Computed values

PBEsol + dilute-defect thermodynamics predicts that Ru2Si (Pnma) (0.2 at.% Ru-rich) (remark: the same calculation in r2SCAN missed its lab check on diffusion in compounds; a lower path may exist) has an Ea = E_f + Em for diffusion along [010] mediated by Ru antisite-vacancy pairs at 300 °C, effective value of 5.30 eV, an Ea = E_f + Em for diffusion along [010] mediated by Si antisite-vacancy pairs at 300 °C, effective value of 5.27 eV, an effective activation energy for divacancy-mediated diffusion along the b axis at 300 °C (formation + migration) of 5.39 eV and an effective activation energy for diffusion via Si interstitials along the b axis at 300 °C (formation + migration) of 4.67 eV.